Compound  Method  Remark  Result  lab value
Ho on GaP(110)  r2SCAN with HSE06 band edges  this method failed a lab check: a barrier's change between two contacts on one III–V crystal; this method failed a lab check: a barrier's change between two nitrides or other such compounds on Si or Ge; 4f levels left out  φ_Bn 1.07 eV; φ_Bp 1.16 eV  -
trigonal Ni2In3(0001)/cubic AgCl(111) interface  r2SCAN+rVV10  -  shortest interatomic distance across the interface 2.55 Å; interface dipole -0.96 eV  -
Ba3Nb electrode on a-ZrO2  r2SCAN  a learned potential made the glass  Φ_m of the separated electrode 2.410 eV  -
cubic SrZrO3(110)/rhombohedral GaF3(10-14) interface  r2SCAN+rVV10  -  work of interfacial separation 2.06 J m-2; shortest interatomic distance across the interface 1.78 Å; interface dipole -2.61 eV  -
crystalline HfAlC2 electrode on a-Al2O3, with 2 interfacial O atoms per nm²  r2SCAN with HSE06 band edges  a learned potential made the glass; doubtful  φ_Bp 4.981 eV  -
orthorhombic ScSi(010)/monoclinic Ga2O3(100) interface  r2SCAN+rVV10  this method failed a lab check: work of separation  work of interfacial separation 1.26 J m-2  -
a-Si3N4/4H-SiC(0001) interface  r2SCAN with HSE06 band edges  this method missed its lab check  hole injection barrier 0.09 eV; IPE barrier Φ_e 3.68 eV  the interface of SiC with Si3N4: valence band offset = 0.6 eV (SiC's edge is the higher, film, 6H-SiC (0001) with graphene interlayer, XPS)
CdS(000-1)–Pd interface  r2SCAN  -  interfacial energy γ 0.55 J m-2  -
ZrO2-terminated BaZrO3(001) with a K(110) overlayer  r2SCAN+rVV10  -  vertical distance across the interface 1.98 Å  -
bilayer CrCu2S4  r2SCAN+rVV10  this method failed a lab check: work of separation  interlayer separation energy 0.327 J m-2  -
Si(111)–Zr3Si2 interface, with P segregated at the interface  r2SCAN  -  interfacial energy γ 0.36 J m-2  -
Si(110)–NiSi interface, with F segregated at the interface  r2SCAN  -  interfacial energy γ 0.24 J m-2  -